stannite copper cadmium tin selenide [I-42m], Pb-for-Cu substitution (Pb_Cu), 1 of 8 replaced by WC (remark: doubtful: it includes the strain energy of another functional's geometry) → substitution energy 0.95 eV